| Crystal | Case | Functional | Remark | ⁶⁷Zn NQCC (C_Q) [MHz] |
|---|---|---|---|---|
| amorphous InGaZnO4 with a low mass density of 4.75 g cm⁻³ | Zn atom (bonded to 5 O; to 4 O without the defect; 2.38 Å from the defect) at an O vacancy holding two H (charge +2; as one H on metal and a hydroxyl; the missing O was bonded to 2 In, 1 Ga and 1 Zn; nearest metals Zn at 2.0 Å, Ga at 2.1 Å, In at 2.6 Å, In at 2.7 Å and Ga at 3.3 Å) | LAK on r2SCAN geometries | such values missed their lab check; a learned potential made the glass | -20.7 |